{"compound": "tetragonal LiAu", "space_group": "No. 129", "system": "(4,4) superlattice", "method": "DFT (PBEsol)", "calculated band-gap energy [eV]": 0.00}
{"compound": "La2RhCuC", "space_group": "P4/mmm", "system": "on the lattice of La2RhAuC", "method": "DFT (PBEsol)", "density of states N(E) averaged over approximately EF ± 0.2 eV [states/eV per atom]": 0.479, "free-carrier plasma energy averaged over all directions [eV]": 3.864, "in-plane Drude plasma frequency [eV]": 3.661, "c-axis Drude plasma frequency [eV]": 4.239, "direction-averaged ρλ [10⁻¹⁶ Ω m²]": 18.26, "basal-plane resistivity scaling figure of merit (ρ0λ) [10⁻¹⁶ Ω m²]": 19.70}
{"compound": "monoclinic Mg2SnPbS2Se2", "space_group": "No. 8", "method": "DFT (PBEsol)", "atomic volume [Å³/atom]": 22.5}
{"compound": "tetragonal B4PAsSb2", "space_group": "No. 121", "system": "+1.5% biaxial strain parallel to (001)", "method": "PBEsol on HSE06 bands + SOC", "remark": "doubtful", "direction-averaged μe at room temperature [cm²/Vs]": 1170, "directionally averaged electron mobility in the plane of the applied strain at room temperature [cm²/Vs]": 1653, "electron mobility perpendicular to the strained plane at room temperature [cm²/Vs]": 205.7, "μp at room temperature (isotropic average) [cm²/Vs]": 2246, "hole mobility at room temperature averaged over directions in the strained plane [cm²/Vs]": 2223, "300 K hole mobility in the direction normal to the strained plane [cm²/Vs]": 2291}
{"compound": "Cu2In", "space_group": "Fd-3m", "method": "MS-PBEl", "density of states N(E) averaged over approximately EF ± 0.2 eV [states/eV per atom]": 0.229}
{"compound": "tetragonal LaCu2BiO2Se2", "space_group": "No. 99", "method": "hybrid DFT (HSE06)", "lowest q = 0 optical phonon frequency ν_opt (minus sign if imaginary) [cm-1]": 40.18}
{"compound": "In2Ga3Sb3As2", "space_group": "R3m", "method": "r²SCAN+D3(BJ)-ATM+SOC", "formation enthalpy [eV per atom]": -0.25}
{"compound": "trigonal ordered Zn0.25Cd0.75Te", "space_group": "No. 156", "method": "DFT (PBEsol)", "atomic volume [Å³/atom]": 32.6}
{"compound": "rhombohedral CsYIn2Br6", "space_group": "No. 146", "method": "DFT (PBEsol)", "Debye temperature ΘD from the average sound velocity [K]": 70.15}
{"compound": "tetragonal K2Li2SSe", "space_group": "No. 99", "method": "DFT (PBEsol)", "elastic constant C33 [GPa]": 43.28, "elastic constant C44 [GPa]": 15.01, "polycrystalline Poisson's ratio ν (Hill average)": 0.243, "longitudinal wave speed cL in a polycrystal [km s⁻¹]": 4.561, "vt (polycrystal) [km s⁻¹]": 2.656, "Debye temperature ΘD from the average sound velocity [K]": 311.0}
{"compound": "monoclinic Ti2TaW5", "space_group": "No. 12", "method": "hybrid DFT (HSE06)", "remark": "without LO-TO splitting", "top zone-centre optical mode [cm-1]": 299}
{"compound": "Ga4P3Bi", "space_group": "R3m", "method": "DFT (r2SCAN)", "density of states N(E) averaged over approximately EF ± 0.2 eV [states/eV per atom]": 0.104}
{"compound": "tetragonal ordered Mg0.5Cd0.5Te", "space_group": "No. 115", "system": "+2.4% biaxial strain parallel to (001)", "method": "r²SCANh", "atomic volume [Å³/atom]": 34.7}
{"compound": "trigonal Sn2GeSe3", "space_group": "No. 156", "system": "-1.6% biaxial strain parallel to (11-20)", "method": "MACE-MPA-0 (machine-learned potential)", "atomic volume [Å³/atom]": 25.4}
{"compound": "YPd5Te", "space_group": "P4/mmm", "method": "PET-OMat-S (machine-learned potential)", "atomic volume [Å³/atom]": 18.7}
{"compound": "rhombohedral Ga3AlN3P", "space_group": "No. 160", "method": "PET-OMat-S (machine-learned potential)", "lowest q = 0 optical phonon frequency ν_opt (minus sign if imaginary) [cm-1]": 144.0, "average lattice thermal conductivity at room temperature [W m⁻¹ K⁻¹]": 36.98, "κL (⊥ c, 300 K) [W m⁻¹ K⁻¹]": 36.71, "lattice thermal conductivity in the c direction at room temperature [W m⁻¹ K⁻¹]": 37.52, "average lattice thermal conductivity of the isotopically pure crystal at room temperature [W m⁻¹ K⁻¹]": 38.05}